| crystal | symmetry | case | method | remark | result |
|---|---|---|---|---|---|
| Ta2NbC2Si | I4mm | - | GGA-PBEsol | - | bulk modulus K 209 GPa |
| CaThF$_{6}$ | #225 | - | GGA-PBEsol | - | Voigt–Reuss–Hill shear modulus 20.35 GPa; Young's modulus (Voigt–Reuss–Hill average) 54.24 GPa; elastic tensor component C$_{11}$ 141.7 GPa; elastic tensor component C$_{12}$ 10.20 GPa; elastic tensor component C$_{44}$ 6.67 GPa |
| TiHfN$_{2}$ | #166 | - | GGA-PBEsol | - | D(E) averaged from about 0.2 eV below to about 0.2 eV above E$_{F}$ 0.387 states/eV per atom; average electron speed at the Fermi level 6.660 10⁵ m/s; direction-averaged Drude plasma frequency 7.280 eV; unscreened plasma energy in the basal plane 7.492 eV; bare c-axis plasma frequency ω$_{p}$,c 6.836 eV; ρ$_{0λ}$ averaged over transport directions 7.133 10⁻¹⁶ Ω m² |
| InGa3AlN5 | R3m | +1.6% biaxial strain in the (0001) plane | HSE06 hybrid DFT | - | out-of-plane strain normal to (0001) -0.708 % |
| CrB-type YSi | - | (100) in-plane biaxial strain of -1.5% | TPSS | - | D(E) averaged from about 0.2 eV below to about 0.2 eV above E$_{F}$ 0.506 states/eV per atom; average electron speed at the Fermi level 4.522 10⁵ m/s |
| Ba$_{2}$Cu$_{2}$CoO$_{2}$S$_{2}$ | #139 | - | HSE06 hybrid DFT | - | net spin moment 0.30 μB per atom |
| KNaNb$_{2}$O$_{6}$ | #6 | (001) in-plane biaxial strain of -2.25% | r2SCAN meta-GGA | - | energy difference ΔE with respect to the unstrained lattice 8.352 meV atom⁻¹; average in-plane normal stress (+ tensile, − compressive) -4.492 GPa |
| Sc$_{3}$RuAg$_{2}$ | #123 | - | SCAN | doubtful: it includes the strain energy of another functional's geometry | E$_{f}$ -0.54 eV per atom |